Calculated properties

Within r2SCAN, monoclinic Cd1 Ir1 O6 Sr2 [P21/c] is found to have an energy of the FM state above the lowest magnetic order (collinear or noncollinear) of 18 meV per magnetic atom.
double perovskite Ba2MnMoO6 [Fm-3m] was studied in r2SCAN+U, where its energy of the FM state above the lowest magnetic order (collinear or noncollinear) equals 12 meV per magnetic atom.
Within r2SCAN, orthorhombic Al6 Fe6 Sc1 [Immm] is found to have an energy of the FM state above the lowest magnetic order (collinear or noncollinear) of 0.0 meV per magnetic atom.
Within r2SCAN, MnPt5 [Cmmm] is found to have an energy of the FM state above the lowest magnetic order (collinear or noncollinear) of 10 meV per magnetic atom.